DFT results

Compound & Method & Remark & Dielectric constant κ (static) \\
\hline
45.7La$_2$O$_3$-45HfO$_2$-9.3Al$_2$O$_3$ glass (mol%) & r2SCAN meta-GGA & a learned potential made the glass & 21.083 \\
amorphous B51Si49 oxynitride with 33% N & r2SCAN meta-GGA & a learned potential made the glass & 4.567 \\
amorphous Ta67Zr33 oxide & r2SCAN meta-GGA & a learned potential made the glass & 20.684 \\
Ge$_{26}$As$_5$Te$_{44}$Se$_{25}$ glass & r2SCAN meta-GGA & a learned potential made the glass & 18.722 \\
Si$_{11}$B$_{39}$N$_{27}$H$_{23}$ glass (2.801 g/cm3) & r2SCAN meta-GGA & a learned potential made the glass & 10.195 \\
Ge$_{10}$S$_{74}$Te$_{11}$Se$_5$ glass & r2SCAN meta-GGA & a learned potential made the glass & 7.131 \\
amorphous Y65Zr35 oxide & r2SCAN meta-GGA & a learned potential made the glass & 21.101 \\
As$_{28}$Ge$_{25}$Se$_{47}$ glass & r2SCAN meta-GGA & a learned potential made the glass & 11.958 \\